Simulation summary

Formula & Symmetry & Method & Result \\
\hline
As1 K3 O3 Se1 & P2$_1$/m, #11 & r²SCAN & density of states effective mass for electrons 0.47 m0; effective density of states in the conduction band at 300 K 8.2e+18 cm^-3; energy of the next conduction band above the lowest one 0.75 eV; hole effective mass 10 m0; hole density-of-states effective mass 9.8 m0; valence band effective density of states N$_v$ at 300 K 7.6e+20 cm^-3 \\
B1 Ga1 Pt3 & P2$_1$/m, #11 & r²SCAN & spectral reflectance R(λ) at 450 nm 50 %; spectral reflectance R(λ) at 550 nm 52 %; spectral reflectance R(λ) at 633 nm 51 %; spectral reflectance R(λ) at 650 nm 52 % \\
La1 Zn2 & P6$_3$/mmc, #194 & r²SCAN & N_5d(E$_F$) of La in states/(eV·La atom) 0.76; N_4f(E$_F$) of La in states/(eV·La atom) 0.12; N_3d(E$_F$) of Zn in states/(eV·Zn atom) 0.009 \\
In1 Sn2 & I4/mmm, #139 & r²SCAN & average Bader volume per In atom 25.7 Å^3; average Bader volume per Sn atom 27.7 Å^3 \\
Al2 Cs2 S10 Si3 & Fdd2, #43 & r2SCAN+rVV10 & formation enthalpy -1.16 eV per atom \\
Be2 K2 O15 Si6 & Cmc2$_1$, #36 & r²SCAN & nearest-neighbour Be–O distance 1.57 angstrom; nearest-neighbour Si–O distance 1.58 angstrom; nearest-neighbour K–O distance 2.67 angstrom \\
Ag1 Mg1 Y1 & P-62m, #189 & r²SCAN & C11 82.4 GPa; C12 44.2 GPa; C13 57.5 GPa; C33 70.9 GPa; C44 33.7 GPa \\
K3 Mo2 O8 Rb1 & P-3m1, #164 & r²SCAN & density of states effective mass for electrons 7.4 m0; effective density of states in the conduction band at 300 K 5.1e+20 cm^-3; energy of the next conduction band above the lowest one 0.01 eV; hole effective mass 9.4 m0; hole density-of-states effective mass 24 m0; valence band effective density of states N$_v$ at 300 K 2.9e+21 cm^-3 \\